Calculated properties

The reaction GeCl2(g) → GeCl2* (addition to dangling bonds; the Ge atom bridges the two sites) at the two atoms of one dimer (bare Si and bare Si) on otherwise H-passivated Si(001)-2×1 surface (2.36 nm² cell) was studied in RPBE//r2SCAN+rVV10 (remark: not checked against measurements; one of the step's bonds has already formed), where its adsorption energy before reaction (negative if bound) equals -1.49 eV.